SCAN gives AlCuFe (space group P4/nmm) a magnetic moment of 0.76 μ_B/atom.

HISS gives Pt2LuLa (space group Amm2) (remark: without LO-TO splitting) a maximum zone-center phonon frequency (no LO-TO splitting) of 136 1/cm.

r²SCAN gives Al4CuIr3 (space group P4/mmm) a formation energy of -0.84 eV/atom.

vdW-DF-C09 gives molybdenum diarsenide (MoAs2) (space group Cmc2_1) (remark: doubtful: it includes the strain energy of another functional's geometry) a relative energy vs. the C2/m polymorph of 49.88 meV/atom.

GGA-PBEsol gives GaIn6P2As5 (space group R3m) a cell volume per atom of 26.6 A^3/atom.

r²SCAN gives ordered Zn0.2Cd0.8Se0.2Te0.8 (space group Imm2) a harmonic average of the effective mass of holes over crystal directions of 0.223 m_e.

r²SCAN predicts that Sc4InAl (space group P-6m2) has a formation energy of -0.43 eV/atom.

MS0 gives Cu2AgPd3 (space group P-3m1) (remark: doubtful: it includes the strain energy of another functional's geometry) a formation energy of -0.06 eV/atom.

GGA-PBEsol gives V2CSb (space group P6_3/mmc) a B0 of 164 GPa.

HSE gives CuPt-ordered GaAlAs2 (space group R3m) (+0.75% biaxial strain in the (0001) plane) a theoretical electronic band gap of 1.58 eV.

PET-OMAD-S (machine-learned potential) predicts that Al6N4PAs (space group P3m1) has a cell volume per atom of 13.4 A^3/atom.

GGA-PBEsol gives ZnCuPtSr (space group R3m) a min. optical phonon freq. at Γ (imag. as negative) of 69.84 1/cm.

vdW-DF-cx gives Bi2Pb4O (space group I4/mmm) a min. optical phonon freq. at Γ (imag. as negative) of -88.01 1/cm.

HSE gives ordered InP0.5As0.25Sb0.25 (space group P3m1) a cell volume per atom of 28.5 A^3/atom.

HSE06+D3(BJ) gives C5P4 (space group R3c) (at 1.5 GPa) a min. optical phonon freq. at Γ (imag. as negative) of 43.74 1/cm.

DFT-LDA gives Be4TeO3 (space group P-43m) a theoretical electronic band gap of 0.00 eV.

HISS gives Al3NiPtRh (space group P3m1) a theoretical electronic band gap of 0.00 eV.

r²SCAN gives In4NP2Bi (space group P3m1) a theoretical electronic band gap of 0.00 eV.

HSE gives aluminum orthotantalate (AlTaO4) (space group Cmmm) a theoretical electronic band gap of 3.43 eV.

HSE predicts that Zn2CdRbKSe4 (space group Cm) has a theoretical electronic band gap of 2.25 eV.

PET-OMat-S (machine-learned potential) gives MgPdTe (space group F-43m) a min. optical phonon freq. at Γ (imag. as negative) of 102.8 1/cm.

r2SCAN+D3(BJ) predicts that Pt3ZrS4Se4 (space group P3m1) has a me* of 0.43 m_e.

GGA-PBEsol predicts that GaInAsSb (space group P3m1) (+1.5% biaxial strain in the (11-20) plane) (remark: without LO-TO splitting) has a maximum zone-center phonon frequency (no LO-TO splitting) of 241 1/cm.

r²SCAN predicts that Cu4ZrCd (space group F-43m) has a formation energy of -0.17 eV/atom.